{"formula": "orthorhombic Cu2HgSnS2Se2", "sg": "#42", "xc": "r2SCAN", "a-axis length [Å]": 8.082, "lattice parameter b [Å]": 8.092, "lattice parameter c [Å]": 11.23, "D_calc [g/cm3]": 6.044, "mean NN distance [Å]": 2.390, "average nearest-neighbor distance around Se (CN = 4) [Å]": 2.522}